| formula | symmetry | system | theory | remark | dNN(Sc–N) at q = 0 [Å] | Sc off-site displacement, q = 0 [Å] | dNN(Sc–N) at q = -1 [Å] | Sc off-site displacement, q = -1 [Å] | dNN(Sc–N) at q = -2 [Å] | Sc off-site displacement, q = -2 [Å] |
|---|---|---|---|---|---|---|---|---|---|---|
| Si2CN4 | Aea2 | Sc on C's site | HSE06 | this charge state isn't settled | 1.89 | 1.54 | 1.83 | 1.63 | 1.87 | 1.58 |